Simulation summary

formula	symmetry	functional	bulk modulus B<sub>0</sub> [GPa]
Y<sub>2</sub>Co<sub>2</sub>Te	P-6m2, #187	MACE-MPA-0 (machine-learned potential)	76
GaAlB<sub>2</sub>As<sub>2</sub>P<sub>2</sub>	Pm, #6	PET-OMat-S (machine-learned potential)	94
CaBeSe<sub>2</sub>	Cm, #8	r²SCAN	48
Co<sub>2</sub>NiPt<sub>3</sub>Cu<sub>6</sub>	C2/m, #12	GGA-PBEsol	211
KNaAg2Se2	P-3m1	PET-MAD-S 1.6 (machine-learned potential)	33
HfZr<sub>4</sub>MoN<sub>6</sub>	P3m1, #156	GGA-PBEsol	279
Ag<sub>2</sub>Au<sub>3</sub>Zn	P4/mmm, #123	HSE	118
Sn3SiO8	Immm	rigid-ion Morse (force field)	226
Zn2Ga2Sn2Sb5As	C2	PET-OMat-S (machine-learned potential)	42
VMo<sub>3</sub>	Fm-3m, #225	GGA-PBEsol	263
Pb<sub>2</sub>Ge<sub>3</sub>	R-3m, #166	GGA-PBEsol	43
Ba<sub>2</sub>LuPO<sub>6</sub>	Fm-3m, #225	PET-OMat-S (machine-learned potential)	155
LaAg<sub>5</sub>	F-43m, #216	PET-OMat-S (machine-learned potential)	74
MgAg<sub>2</sub>GeS<sub>4</sub>	I-4, #82	r²SCAN	61
Li<sub>2</sub>InAlSe<sub>4</sub>	I-42m, #121	PET-MAD-S 1.6 (machine-learned potential)	38
AgTlGeCl6	P312	GGA-PBEsol	19
Sn3InO	Pm-3m	GAM	46
ZrTa<sub>2</sub>GaC<sub>2</sub>	P6<sub>3</sub>mc, #186	GGA-PBEsol	205
Rb<sub>4</sub>ZnP<sub>2</sub>	R-3m, #166	MACE-MPA-0 (machine-learned potential)	15
Mo<sub>2</sub>Ni	I4/mcm, #140	BEEF-vdW	235
Cs<sub>2</sub>NaInI<sub>4</sub>	P2/m, #10	PET-OMat-S+D3(BJ) (machine-learned potential)	13
Ca<sub>2</sub>Cu<sub>3</sub>Si	R-3m, #166	HSE	65
Na<sub>2</sub>RhO<sub>2</sub>F	P-3m1, #164	GGA-PBEsol	100
In3Al2NAs4	R3m	PET-OMAD-S (machine-learned potential)	66